Simulation summary

Al4Co6TaHf (Pmm2) | r²SCAN | density of states within about 0.4 eV of the Fermi level: 0.325 states/eV per atom | spin polarisation near the Fermi level: 51.76 % | largest spin moment on one atom: 0.901 μB
ordered Ba0.5Sr0.5HfO3 (Fm-3m) | GW (G0W0 from PBE) | theoretical band gap: 5.18 eV
MoTiN2 (P-3m1), lattice fixed to that of ZrMoN2 | GGA-PBEsol (remark: doubtful) | density of states within about 0.2 eV of the Fermi level: 0.306 states/eV per atom
Hg3Cd2ZnS3Te3 (Cm), +1% (001) biaxial strain | r²SCAN | energy relative to the unstrained cell: 1.529 meV/atom | mean in-plane stress, positive in tension: 0.828 GPa
ZrMoN2 (P-6m2), +0.75% biaxial strain in the (0001) plane | PET-MAD-S 1.6 (machine-learned potential) | volume: 11.2 Å³/atom
ordered Cd0.5Zn2.5Sb2 (P-42m) | PET-OMat-S (machine-learned potential) | lowest optical phonon at the zone centre (negative if imaginary): -41.97 cm⁻¹
trigonal elemental selenium | DFT-LDA (remark: without LO-TO splitting) | highest zone-center phonon: 198 cm-1 [observed: highest zone-centre phonon 237 cm⁻¹ (trigonal, A1 Raman)]
Ni5CoMn4 (P4/mmm) | PET-OMat-S (machine-learned potential) (remark: doubtful: it relaxed to a cell whose proportions differ from the given one's by over 8%; without LO-TO splitting) | highest zone-center phonon: 257 cm-1